| Compound | Symmetry | System | Method | Remark | Result |
|---|---|---|---|---|---|
| low-density amorphous InGaZnO4 (5.53 g/cm³) | - | H atom (of a hydroxyl; nearest O at 0.973 and 2.01 Å; its O has Zn at 1.93 Å (which has 4 O), Zn at 1.98 Å (5 O)) at interstitial H (charge -1; as a hydroxyl; nearest metals Zn at 2.4 Å, Zn at 2.6 Å, In at 2.8 Å, Zn at 3.2 Å and In at 3.3 Å) | r²SCAN | such values missed their lab check, which had only other elements; a learned potential made the glass; metals trap two of the electrons, and in HSE06 such forms are almost never as stable as charge +1 | ²H C_Q 0.272 MHz; electric field gradient asymmetry parameter 0.04 |
| formation of the OH⁺ fragment ion via e⁻ + Lu(OH) → Lu + OH⁺ + 2e⁻ in the gas phase | - | - | CCSD(T)//ωB97X-D3(BJ) | not checked against measurements; an atom's spin-orbit lowering may be too small | thermodynamic energy threshold E_thr at 0 K 18.98 eV |
| silicon (space group Fd-3m) substitutionally doped with arsenic to 3.9×10²⁰ atoms/cm³ (0.781 atomic percent) | - | periodic array of neutral dopants, at the undoped r2SCAN lattice | r²SCAN | not checked against measurements | difference in Fermi level depth in the conduction band (with SOC minus without, undoped host, rigid bands, equal electron count) 0.000 eV |
| Ir3Y2Ge5 | Ibam | r2SCAN structure, axes c < a < b | PBEsol + Boltzmann transport with a constant mean free path | the same calculation in r2SCAN missed its lab check | ordinary low-field Hall coefficient R_H for B ∥ a at 295 K (negative for electrons) 3.14 ×10⁻¹⁰ m³/C; ordinary Hall effect (OHE) coefficient in a weak b-axis magnetic field at 295 K (negative for electrons) -0.202 ×10⁻¹⁰ m³/C; ordinary part of the weak-field Hall coefficient at 295 K for H//c (R_H < 0 if electron-like) 8.42 ×10⁻¹⁰ m³/C; low-field ordinary Hall constant at 295 K, averaged over field directions (positive if hole-like) 3.79 ×10⁻¹⁰ m³/C |